## Y4CuZn in P4/mmm
DFT-r2SCAN results
total magnetic moment per atom: 0.00 μB per atom